[MACE-MPA-0 (machine-learned potential)] TiSSe, sheet, +2.4% uniaxial strain in its plane, at right angles to a shortest lattice vector, other dimensions held: E(ε) − E(0) = 4.694 meV/atom, uniaxial stress (tension positive) = 1.725 N/m
[DFT (PBE)] L10 TiRh, -3% biaxial strain in the (110) plane: strain perpendicular to the (110) plane = 3.848 %
[r2SCAN meta-GGA] BaSrMn2O6 (space group #187), +2.4% uniaxial strain along [1-100] (remark: not the ground state): conduction-band effective mass = 0.96 m0
[PBE+rVV10L] FeMn3Zn4 (space group #123), +1% biaxial strain in the (001) plane: net magnetic moment μ = 1.33 μB/atom
[PET-OMAD-S (machine-learned potential)] Al12Sb3PAs8 (space group #8), +1.5% biaxial strain in the (001) plane: cell volume per atom = 24.5 Å3/atom
[PBE+U] LiTi2MnF10 (space group #43): net magnetic moment μ = 0.29 μB/atom
[DFT-LDA] SiGe (space group #8), +1.2% uniaxial strain along [010]: mh* (harmonic average over directions) = 0.141 m0
[DFT (PBEsol)] TaVO5 (space group P2/m), at 5 GPa: conduction-band effective mass = 0.82 m0